Simulation summary

Crystal & System & Functional & Remark & Result \\
\hline
fluorinated (10-10)-oriented wurtzite ZnO, fluorine areal density 11.9×10¹⁴ cm⁻² & ligand transfer F* + In(CH3)3 → CH3* + InF(CH3)2, which hands CH3 to a top Zn atom (originally bonded to 4 F and 1 O), 1.34 nm² cell & r2SCAN+rVV10 & not checked against measurements; the surface is metastable, as it has a lower form & initial-state adsorption energy E$_{ads}$ (negative values indicate binding) -1.03 eV; energy change of reaction, separated reactants to products after desorption 0.26 eV; reaction energy from the separated reactants to the adsorbed products, before desorption -1.41 eV; energy change on desorption of the gaseous product 1.67 eV; reaction energy with the surface in its lowest-energy configuration found, separated reactants to separated products 0.08 eV \\
bare monoclinic HfO2(-111) & reaction HfCl4 → HfCl3* + Cl* (dissociative adsorption), 1.31 nm² cell & r2SCAN+rVV10 & not checked against measurements & binding energy before reaction (negative if bound) -3.48 eV; reaction energy relative to the separated reactants -3.12 eV \\
clean (100) surface of TiN & reaction RuCp2 → Ru(C5H5)* + C5H5* (dissociative adsorption), 1.16 nm² cell & rev-vdW-DF2//r2SCAN+rVV10 & not checked against measurements; its electronic state is in doubt & binding energy before reaction (negative if bound) -0.61 eV \\
H-covered GaN(0001) surface & reaction AlCl3(g) + H* → AlCl2* + HCl(g) (exchange with a surface group; the molecule's Cl atom bonds to the surface group's H atom, and the rest of the molecule stays on the surface) at a surface Ga atom, H on three top atoms in four, 1.05 nm² cell & r2SCAN+rVV10 & not checked against measurements & binding energy before reaction (negative if bound) -1.65 eV; energy change on going from the separated reactants to the separated products 0.03 eV; reaction energy from separated reactants to adsorbed products, before desorption -0.73 eV; ΔE$_{des}$ of the gaseous product 0.76 eV \\
a-Si$_{3}$N$_{4}$ with 4.3 NH$_{2}$/nm² and 4.3 NH/nm² & etch step (*N)3Si(NH2) + HF(g) → (*N)3SiF + NH3(g) (HF replacing NH2), at the Si that starts bonded to N at 1.73, N at 1.73, N at 1.79 and N at 1.79 Å, whose 1.73 Å bond breaks, 1.16 nm² cell & RPBE//r2SCAN+rVV10 & not checked against measurements; one patch of a glass that a learned potential made; one site of one small amorphous model; the surface is metastable, as it has a lower form & binding energy of the reactant to the surface (negative if bound) -0.64 eV \\
Si$_{0.5}$Ge$_{0.5}$(001)-2×1 with Cl surface coverage, in-plane lattice constant fixed to that of Si (ε = −2.0%) & reaction GeH4(g) + Cl* → H* + GeH3Cl(g) (exchange with a surface group; the two bonds swap partners) at a surface Si atom, 2.36 nm² cell & rev-vdW-DF2//r2SCAN+rVV10 & not checked against measurements; one random arrangement of the alloy & binding energy before reaction (negative if bound) -0.11 eV; energy change on going from the separated reactants to the separated products 0.24 eV; reaction energy from separated reactants to adsorbed products, before desorption 0.23 eV; ΔE$_{des}$ of the gaseous product 0.01 eV \\
amorphous SiO$_{2}$ with 4.1 OH/nm² & reaction O-H* + SiCl4 → O-SiCl3* + HCl (first ligand exchange), 1.45 nm² cell & HSE06-D3(BJ)//r2SCAN+rVV10 & not checked against measurements; one patch of a glass that a learned potential made & binding energy before reaction (negative if bound) -0.77 eV; energy change on going from the separated reactants to the separated products -0.35 eV; energy of the separated products relative to the separated reactants, at the best site found -0.71 eV; reaction energy from separated reactants to adsorbed products, before desorption -0.71 eV; ΔE$_{des}$ of the gaseous product 0.36 eV \\
4H-SiC(11-20):H & reaction SiH2(g) + H* → SiH3* (insertion in a surface bond) at a surface Si atom, 1.07 nm² cell & rev-vdW-DF2//r2SCAN+rVV10 & not checked against measurements; a structure isn't fully relaxed & binding energy before reaction (negative if bound) -0.95 eV; reaction energy relative to the separated reactants -2.42 eV \\
otherwise H-terminated diamond (111) surface & reaction C2H2(g) → C2H2* (addition to dangling bonds; one C atom bonds to each site) at two neighbouring top atoms (bare C and bare C), 0.88 nm² cell & rev-vdW-DF2//r2SCAN+rVV10 & not checked against measurements; a structure isn't fully relaxed; its electronic state is in doubt & binding energy before reaction (negative if bound) -0.22 eV; reaction energy relative to the separated reactants -4.52 eV \\
Si(100)-(2×1):F with one F on each dimer atom & etch step (*Si)2(*SiF)SiF + HF(g) → (*Si)2SiF2 + *SiHF (HF breaking the Si-Si dimer bond), 1.18 nm² cell & HSE06-D3(BJ)//r2SCAN+rVV10 & not checked against measurements & initial-state adsorption energy E$_{ads}$ (negative values indicate binding) -0.22 eV; reaction energy from the separated reactants to the product -1.41 eV \\
hydroxylated monoclinic ZrO2(001), with 7.5 bridging OH per nm² & reaction O-H* + SiMe3(NMe2) → O-SiMe3* + HNMe2 (first ligand exchange), 1.07 nm² cell & ωB97M-V//r2SCAN+rVV10 & not checked against measurements & binding energy before reaction (negative if bound) -0.94 eV; energy change on going from the separated reactants to the separated products -1.10 eV; reaction energy from separated reactants to adsorbed products, before desorption -1.54 eV; ΔE$_{des}$ of the gaseous product 0.44 eV \\
bare Mo(110) surface & etch step HCl(g) → Cl (on 3 Mo) + H (on 3 Mo) (HCl breaking its H-Cl bond), 1.12 nm² cell & RPBE//r2SCAN+rVV10 & not checked against measurements & initial-state adsorption energy E$_{ads}$ (negative values indicate binding) 0.06 eV; reaction energy from the separated reactants to the product -1.75 eV \\
α-AlF3(01-12) at its sixfold site & ligand transfer F* + SiCl3(CH3) → Cl* + SiFCl2(CH3), which hands Cl to a top Al atom (originally bonded to 6 F), 1.92 nm² cell & rev-vdW-DF2//r2SCAN+rVV10 & not checked against measurements & initial-state adsorption energy E$_{ads}$ (negative values indicate binding) -0.68 eV; energy change of reaction, separated reactants to products after desorption -0.12 eV; reaction energy from the separated reactants to the adsorbed products, before desorption -1.19 eV; energy change on desorption of the gaseous product 1.06 eV \\
α-Al$_{2}$O$_{3}$ (0001) surface without adsorbates & etch step *Al + *OH + HBr(g) → *Al-Br + H2O(g) (HBr turning OH into H2O; once the site has reacted with 1 HBr), 1.37 nm² cell & r2SCAN+rVV10 & not checked against measurements & binding energy of the reactant to the surface (negative if bound) -0.99 eV; ΣE(isolated products) − ΣE(isolated reactants) 0.68 eV; reaction energy from separated reactants to adsorbed products -0.95 eV; E$_{des}$ of the gaseous product 1.62 eV \\
bare surface of amorphous InGaZnO$_{4}$ & reaction AlMe3 → AlMe2* + Me* (dissociative adsorption), 1.16 nm² cell & r2SCAN+rVV10 & not checked against measurements; one patch of a glass that a learned potential made & initial-state adsorption energy ΔE$_{ads}$ (negative if energetically favourable) -2.53 eV; reaction energy relative to the separated reactants -3.40 eV; reaction energy (from the separated reactants to the product, at the best site found) -4.03 eV \\
fluorine-passivated β-Ga$_{2}$O$_{3}$(010) with 11.6 fluorine atoms per nm² & ligand transfer F* + NbCl5 → Cl* + NbFCl4, which hands Cl to a top Ga atom (originally bonded to 3 F and 2 O), 1.37 nm² cell & rev-vdW-DF2//r2SCAN+rVV10 & not checked against measurements; the surface is metastable, as it has a lower form & initial-state adsorption energy E$_{ads}$ (negative values indicate binding) -1.61 eV; reaction energy from the separated reactants to the adsorbed products, before desorption -1.17 eV \\